Simulation summary

## α-boron trioxide
r²SCAN (on a learned potential's structures, which DFT didn't relax again where its forces were small, with any size correction from that potential's own relaxations) results
remark: here with no correction for the supercell's size
O vacancy migration barrier along the lowest-energy path: 1.29 eV